Simulation summary

Sc6SeTe2(101) surface (space group Pnma); r²SCAN+rVV10; surface energy: 1.19 J/m²